Calculated properties

At the PBEsol level, MnFePd3Ni3 (P2/m, #10) shows an electronic DOS in a window of about ±0.2 eV centered on the Fermi energy of 0.694 states/eV per atom, an electron spin polarization in an energy window around EF of -44.61 % and a maximum spin magnetic moment on a single atom of 3.558 μ_B.

According to PBEsol, a 2D sheet of VSnS4 (on the lattice of NbSnS4) has a calculated band gap of 0.00 eV.

At the LDA (VWN) level, HfTaO4 (R-3m) shows an electronic DOS in a window of about ±0.2 eV centered on the Fermi energy of 0.861 states/eV per atom.

At the MS2 level, Fe2Co2PdNi3 (Pmm2, #25) (remark: doubtful: it includes the strain energy of another functional's geometry) shows an enthalpy of formation of -0.08 eV per atom.